Calculations on ferroelectric orthorhombic ZrO2 (100)/monoclinic HfZrO4 (001) [ferroelectric hafnia (100)] with r²SCAN+rVV10 yield a work of separation of 3.73 J/m², a shortest distance across of 2.13 Å and an interface dipole of -0.14 eV.